Calculated properties

Q: What does r2SCAN+rVV10 give for a Ru atom (bonded to 6 C, and to 4 Ir of the surface) of intact adsorbed RuCp2 on clean (111) surface of iridium (coverage 0.98 per nm²) (remark: partly dissociated, with a bond stretched by over 18%; at best metastable, as a reacted form is lower)?
A: The minimum Ru–C bond length is 2.16 Å, the Ru-C bond length (max) is 2.29 Å, the shortest Ru–Ir bond length to the surface is 2.53 Å, the longest adsorbate–surface Ru–Ir bond is 3.23 Å and the Δz above the uppermost heavy atom of the adsorbate-free surface is 2.1 Å.